According to binary-encounter-Bethe (BEB) theory on G0W0 levels//ωB97X-D3(BJ), gaseous Hf(vinyl)(OMe)3 (name: trimethoxo(vinyl)hafnium) (remark: not checked against measurements) has an electron collisional ionisation rate coefficient in a Maxwellian plasma with kT_e = 2 eV of 6.7e-16 m³/s, an electron collisional ionisation rate coefficient in a Maxwellian plasma with kT_e = 3 eV of 5.3e-15 m³/s, an electron collisional ionisation rate coefficient in a Maxwellian plasma with kT_e = 5 eV of 3.3e-14 m³/s and an electron collisional ionisation rate coefficient in a Maxwellian plasma with kT_e = 10 eV of 1.7e-13 m³/s. According to RPBE + harmonic transition-state theory on rescaled rev-vdW-DF2 geometries and vibrations, outward diffusion of N at the Rh(100) surface (the most weakly bound atom of an adsorbed layer of 5.2 N atoms/nm² (3 per cell), with the others left on the surface, from its most stable site 2.15 to 4.3 Å deep to that up to 2.15 Å deep) (remark: not checked against measurements) has a log10 k (k in s⁻¹) at 200 °C of 1.6, a log10 k (k in s⁻¹) at 300 °C of 3.6 and a log10 k (k in s⁻¹) at 400 °C of 5.0. According to RPBE on rescaled r2SCAN geometries (VASP), Al substituting for Au at the (111) coherent twin boundary in Au (space group Fm-3m, No. 225) (bulk site taken as the zero of energy) (remark: not checked against measurements) has a site energy at 0.0 Å from the fault center (hexagonal stacking) of -0.017 eV and a relative energy of the site with local cubic stacking at a distance of 2.4 Å from the middle of the fault of -0.007 eV. At the r2SCAN on r2SCAN+rVV10 geometries level, a surface Zn atom (bonded to 3 O, and to N of the adsorbate; 0.1 Å above the adsorbate-free surface's top heavy atom; one of 2 alike) beside the adsorbed product of the step Sn(NMe2)4 → Sn(NMe2)3* + NMe2* on bare (10-10) facet of hexagonal wurtzite ZnO (adsorption density 0.75 nm⁻²) (remark: the product may have lower forms) shows a net Bader charge of the zinc atom in the ground state of 1.24 e, a final-state partial charge on Zn from Bader analysis, including the charge of the core hole of 1.79 e and a full span of initial-state Zn 2p3/2 XPS shifts within the set of like atoms (highest − lowest) of 0.16 eV.